r2SCAN molecular dynamics predicts that the Sb primary knock-on atom (PKA) in cubic GaSb (space group F-43m) (coordination 4 Ga, 144-atom box, 0 K, recoil angle ≈3° to [110] and 33° to a PKA-to-neighbor bond vector, impact parameter b = 0.2 Å for Sb 4.3 Å ahead) (remark: not checked against measurements) has an energy stored in the relaxed damage (after a recoil of 15.7 eV) of 3.77 eV and an energy stored in the relaxed damage (after a recoil of 17.2 eV) of 3.77 eV.

RPBE on r2SCAN geometries predicts that the Ga primary knock-on atom (PKA) in As2GaIn (CuAu-ordered ZB, 4 As neighbours, 144 atoms, 0 K, E_R = 13.1 eV along [0.79 -1 -0.08], 30° from the nearest bond, 0.6 Å impact parameter at the Ga atom 4.1 Å ahead, single run) (remark: not checked against measurements) has an energy stored in the relaxed damage of 3.88 eV.

HSE06 on r2SCAN geometries gives the As primary knock-on atom (PKA) in cubic AlAs (space group F-43m) (struck atom bonded to 4 Al, 14.3 eV transferred, single event, 144 atoms per cell, 0 K, initial momentum along [1 0.08 0.09], 55° off the direction to a bonded atom, Al lying 4.5 Å downrange at a lateral offset of 1.5 Å) (remark: not checked against measurements) an energy stored in the relaxed damage of 7.72 eV.

PBEsol on r2SCAN geometries predicts that the O primary knock-on atom (PKA) in GaInO4Zn (layered, Ga/Zn-ordered structure, axes b < a < c, bonded to 2 Ga and 2 Zn, 182-atom cell at 0 K, kicked about 3° off the line of one of its bonds, towards that neighbour, 3° from pointing at a bonded neighbour, 82° from the c axis, on a line that passes 0.1 Å from the Ga atom 1.9 Å ahead, one trajectory after a recoil of 35.7 eV) (remark: not checked against measurements) has an energy stored in the relaxed damage of 5.44 eV.

HSE06 on r2SCAN geometries predicts that the Al primary knock-on atom (PKA) in AlF3 (α-AlF3, CN = 6 (F), 176 atoms, 0 K, knock-on along the Miller–Bravais direction [-0.73 1 -0.27 0.68], 43° from the closest bond, miss distance 0.8 Å to the F atom 3.6 Å in front, one MD run with 29.7 eV PKA energy) (remark: not checked against measurements) has an energy stored in the relaxed damage of 6.55 eV.

RPBE on r2SCAN geometries gives the Te primary knock-on atom (PKA) in Sb2Te3 (tetradymite structure, 3-fold coordinated by Sb, 140-atom supercell at 0 K, r2SCAN+rVV10 lattice constants, recoil ~3° from [10-10] and 64° from a bond direction, impact parameter 1.8 Å with the Sb atom 4.9 Å ahead, single trajectory at 8.29 eV recoil energy) (remark: not checked against measurements) an energy stored in the relaxed damage of 3.36 eV.

RPBE on r2SCAN geometries predicts that the W primary knock-on atom (PKA) in S2W (2H structure, 6-fold S coordination, 150 atoms per simulation cell, 0 K, r2SCAN+rVV10 lattice, initial velocity ≈3° from [-1010] and 38° from one of the atom's outgoing bond vectors, along a line missing the S 1.9 Å ahead by 1.5 Å, single 32.6 eV recoil event) (remark: not checked against measurements; run without spin, though a magnetic state lies lower) has an energy stored in the relaxed damage of 10.06 eV.

HSE06 on r2SCAN geometries gives the C primary knock-on atom (PKA) in cubic CSi (space group F-43m) (struck atom bonded to 4 Si, 35.7 eV transferred, single event, 184 atoms per cell, 0 K, initial momentum along [-0.2 -1 -0.57], 29° off the direction to a bonded atom, Si lying 1.6 Å downrange at a lateral offset of 0.9 Å) (remark: not checked against measurements) an energy stored in the relaxed damage of 6.32 eV.

DFT (r2SCAN) gives a recoiling Si atom in Si2N2O (sinoite structure, axes c < b < a, bonded to 3 N and 1 O, 200-atom cell at 0 K, kicked along [-0.32 1 -0.84], 36° from pointing at a bonded neighbour, on a line that passes 1.0 Å from the O atom 3.6 Å ahead, one trajectory after a recoil of 61.6 eV) (remark: not checked against measurements) an energy stored in the relaxed damage of 6.62 eV.

r2SCAN molecular dynamics gives the Sb primary knock-on atom (PKA) in cubic AlSb (space group F-43m) (primary knock-on atom with 4 bonds to Al, directed along [-0.2 -1 -0.57], 29° from head-on with a bonded neighbor, aimed 1.3 Å wide of the Al atom 2.3 Å ahead, 144-atom system at 0 K) (remark: not checked against measurements) an energy stored in the relaxed damage (after a recoil of 17.2 eV) of 4.64 eV.

r2SCAN molecular dynamics predicts that a recoiling W atom in WSe2 (2H polytype, bonded to 6 Se, 150-atom cell at 0 K, at r2SCAN+rVV10's lattice, kicked about 3° off [0001], 48° from pointing at a bonded neighbour, on a line that passes 0.2 Å from the Se atom 4.9 Å ahead) (remark: not checked against measurements; run without spin, though a magnetic state lies lower) has an energy stored in the relaxed damage (after a recoil of 17.2 eV) of 8.15 eV.

r2SCAN molecular dynamics gives the N primary knock-on atom (PKA) in BN (hexagonal BN structure, atom with 3 B neighbours, 192 atoms at 0 K, lattice from r2SCAN+rVV10, recoil direction [0 -1 1 0.32] (63° from a bond), passing 1.2 Å from the B atom 2.6 Å along the path) (remark: not checked against measurements) an energy stored in the relaxed damage (after a recoil of 24.8 eV) of 11.08 eV.